{"compound": "TaWNb2P4", "space_group": "Fmm2", "method": "DFT (PBEsol)", "E_form [eV/atom]": -0.95}
{"compound": "Ti3RePt2", "space_group": "P4/mmm", "method": "PET-OMat-S (machine-learned potential)", "remark": "without LO-TO splitting", "highest Γ-point phonon frequency [cm⁻¹]": 307}
{"compound": "B2 NiMn", "space_group": "Pm-3m", "system": "+4.5% uniaxial strain along [001]", "method": "DFT (PBEsol)", "lowest optical-branch frequency at the BZ center (negative for an imaginary mode) [cm⁻¹]": 251.4}
{"compound": "In4Co4BiSb3", "space_group": "P-43m", "system": "-1% uniaxial strain along [110]", "method": "PET-OMat-S (machine-learned potential)", "cell volume per atom [Å^3/atom]": 20.3}
{"compound": "ordered Hf0.25Zr0.75Ag2", "space_group": "Immm", "method": "PET-OMAD-S (machine-learned potential)", "remark": "without LO-TO splitting", "highest Γ-point phonon frequency [cm⁻¹]": 194}
{"compound": "half-Heusler TiPtGe", "space_group": "F-43m", "system": "+1.5% uniaxial strain along [110]", "method": "B1WC", "computed direct band gap [eV]": 2.645}
{"compound": "AgPN2", "space_group": "I-42d", "system": "at 16 GPa", "method": "ωB97X", "computed bandgap energy [eV]": 8.89}
{"compound": "MoSrS4", "space_group": "I4_1/a", "method": "LDA+U", "remark": "without LO-TO splitting", "highest Γ-point phonon frequency [cm⁻¹]": 493}